1. RhPdP₃Se (space group Pc): DFT (r2SCAN) density ρ 6.52 g cm⁻³, cohesive energy Ec 4.29 eV atom⁻¹
2. anhydrous lithium hydroxide (space group P4/nmm): BSE on r²SCAN lithium K-edge XANES linear dichroic signal 5.76 Mb, Bethe-Salpeter exciton binding energy Eb of the first Li 1s absorption peak 1.0 eV
3. Ac₂BiTe (space group R3̄m): DFT (r2SCAN) magnetic moment per atom 0.00 μ_B/atom
4. PoSe₂ (space group P3̄m1): r²SCAN with spin-orbit coupling signed inversion gap at the r2SCAN level (positive if normal, negative if inverted) -0.02 eV
5. potassium tetracyanothallate(III) (space group I4₁/a): DFT (r2SCAN) low-frequency dielectric constant 6.9
6. AgAu₃O₆ (space group I4₁/a): hybrid DFT (HSE06) calculated band gap including spin-orbit coupling 0.56 eV
7. Zn₅Al (space group P6₃/mmc): DFT (r2SCAN) formation energy 0.03 eV atom⁻¹
8. Bi₄SiTe₅ (space group I4/m): DFT (r2SCAN) calculated Eg 0.00 eV
9. K₂MgTi₅O₁₂ (space group Amm2), temperature: 300: DFT (r2SCAN) lattice thermal conductivity along the most conductive direction at 300 K (BTE, r2SCAN) 4.37 W/(m K), r2SCAN-BTE orientationally averaged lattice thermal conductivity at 300 K in the isotopically pure limit 3.05 W/(m K), four-phonon (4ph) share of scattering among the phonons responsible for heat transport at 300 K from the Peierls–Boltzmann equation in r2SCAN 14 %, r2SCAN BTE mean free path Λ50 at 50% thermal conductivity accumulation at 300 K 5.6 nm
10. NaBa₂RuH₅ (space group I4mm): DFT (r2SCAN) magnetic moment per atom 0.00 μ_B/atom
11. Ba7TiSn6O21 (space group R-3): DFT (r2SCAN) effective mass of electrons 0.28 m_0
12. B20 AuBe: DFT (r2SCAN) hyperbolic bandwidth 0.00 eV, C* value in CIELAB colour space 13, L* 83, a* (CIE 1976 L*a*b*) 3, CIELAB b* 12, lowest plasma energy Ep over electric-field directions 5.30 eV